r2SCAN+U gives Co₄Sr₃RaO₁₂ [#1] an E_form of -1.9 eV per atom.

r²SCAN gives CoCe₈S₁₇ [#12] an E_form of -1.9 eV per atom.

r2SCAN+rVV10 predicts that RbSnSb [R3m] has an E_form of -0.4 eV per atom.

r²SCAN gives Ca2Mo3As3 [P-6m2] an E_form of -0.8 eV per atom.